HSE06 predicts that Cu$_{3}$Nb$_{2}$O$_{8}$ (P-1) has a ΔH$_{f}$ of -1.8 eV atom⁻¹.
r²SCAN+rVV10 predicts that InAsSe (Pnma) has a ΔH$_{f}$ of -0.4 eV atom⁻¹.
r²SCAN+rVV10 gives Ba$_{2}$RhAu (P6$_{3}$/mmc) a ΔH$_{f}$ of -0.4 eV atom⁻¹.
r²SCAN+rVV10 gives Hg$_{4}$ZnSe$_{5}$ (R3m) a ΔH$_{f}$ of -0.3 eV atom⁻¹.
r²SCAN+rVV10 gives PbLu$_{2}$Te$_{4}$ (P2/m) a ΔH$_{f}$ of -1.2 eV atom⁻¹.
r²SCAN gives Tb$_{3}$Au$_{3}$Ga$_{8}$ (Immm) a ΔH$_{f}$ of -0.6 eV atom⁻¹.
HSEsol gives K$_{3}$SbSe$_{4}$ (potassium tetraselenoantimonate) (R3c) a ΔH$_{f}$ of -1.0 eV atom⁻¹.
r²SCAN predicts that Fe3NiP2 (Pmc21) has a ΔH$_{f}$ of -0.3 eV atom⁻¹.
r²SCAN predicts that SrGeN (P4/nmm) has a ΔH$_{f}$ of -0.7 eV atom⁻¹.
r²SCAN predicts that La$_{2}$GeS (I4$_{1}$/amd) has a ΔH$_{f}$ of -1.7 eV atom⁻¹.
r²SCAN predicts that Ca$_{2}$ZrO$_{4}$ (C2/m) has a ΔH$_{f}$ of -3.3 eV atom⁻¹.
r²SCAN gives Ti$_{4}$Cd$_{3}$ (I4/mmm) a ΔH$_{f}$ of -0.1 eV atom⁻¹.
r²SCAN gives Sc2BiO (P4/nmm) a ΔH$_{f}$ of -2.0 eV atom⁻¹.
r²SCAN gives CaGa$_{2}$S$_{4}$ (calcium gallium sulfide) (Cccm) a ΔH$_{f}$ of -1.3 eV atom⁻¹.
r²SCAN gives RbPrO$_{2}$ (R-3m) a ΔH$_{f}$ of -2.8 eV atom⁻¹.
HSEsol gives RbNb$_{2}$PSe$_{10}$ (Pc) a ΔH$_{f}$ of -0.7 eV atom⁻¹.